DFT results

Crystal	Case	Functional	Remark	net atoms-in-molecules (AIM) charge of the adsorbate [e]	ΔWF on adsorption [eV]	ω<sub>max</sub> of the adsorbate (harmonic) [cm^-1]
CH2CH2I adsorbed on Mo(110) precovered with 3.6 PF3 per nm²	1.12 nm² cell	rev-vdW-DF2	-	-0.38	-0.38	3089
HF(ads) on F-precovered Rh(111) with an F areal density of 9.9 × 10^14 cm⁻²	1.01 nm² cell	rev-vdW-DF2	an adsorbed state may be short-lived	0.06	-0.10	1802